First-principles data

According to r2SCAN meta-GGA, Cr5GeB2 in I4/mcm has a states at the Fermi level of 0.28 per eV per atom.
At the r2SCAN+rVV10 level, ordered K0.5Li0.5I0.5Br0.5 in P3m1 shows a formation energy of -1.64 eV/atom.
At the r2SCAN+rVV10 level, the rubidium lead yttrium chloride RbPbYCl6 in P-31c shows an electrons per atom (filled shells, Cl 3p) of 5.5 and a band centre from the valence band top (filled shells, Cl 3p) of -1.54 eV.
At the r2SCAN+rVV10 level, Rb2Sc2Bi2S in I4/mmm shows an electrons per atom (filled shells, Rb 4p) of 6.0, a band centre from the Fermi level (filled shells, Rb 4p) of -12.21 eV, an electrons per atom (filled shells, Sc 3d) of 1.7, a band centre from the Fermi level (filled shells, Sc 3d) of -2.53 eV, an electrons per atom (filled shells, Bi 6s) of 1.8 and a band centre from the Fermi level (filled shells, Bi 6s) of -10.20 eV.
According to r2SCAN meta-GGA, SrAl2Ge2O8 in P-3 has a shear modulus of 37.4 GPa, a Young's modulus of 98.7 GPa, a Poisson ratio of 0.32, a density of 3.63 g/cm³, a hydrostatic bulk modulus of 90.2 GPa and a universal anisotropy index of 0.22.
According to r2SCAN+rVV10, CaHPO4·2H2O in Cc has a hole density of states mass of 16 m_e, an effective density of valence states at 300 K of 1.6e+21 per cm³ and a distance to the next valence band of 0.00 eV.
According to r2SCAN+rVV10, the rubidium cerium sulfide RbCe2S6 in Immm has a magnetisation of 0.050 T and a spin polarisation at Fermi level of 100 %.
At the r2SCAN+rVV10 level, the potassium yttrium protactinium telluride K4Y3PaTe8 in R-3m shows a states at Fermi level with spin-orbit coupling of 0.40 per eV per atom.
According to r2SCAN+U, Ba2NiRuO6 in R-3m has an elastic constant (C11) of 189 GPa, an elastic constant (C12) of 92.0 GPa, an elastic constant (C13) of 73.6 GPa, an elastic constant (C33) of 228 GPa, an elastic constant (C44) of 33.8 GPa and an elastic constant (C14) of -1.4 GPa.
According to r2SCAN+U, Ba2La2NiW2O12 in R-3m has a sizes of spin moments (with spin-orbit coupling, Ni) of 1.70 μB and a net spin moment (with spin-orbit coupling) of 2.00 μB per formula unit.
According to r2SCAN meta-GGA, K2PtC2O6 in C2/m has a cohesive energy with spin-orbit coupling of 5.07 eV/atom.
At the r2SCAN+rVV10 shifted to the HSE06 gap level, the rubidium vanadium sulfide Rb4VS4 in P42/nmc shows a refractive index at 589 nm (across c) of 2.06 and a refractive index at 589 nm (along c) of 2.13.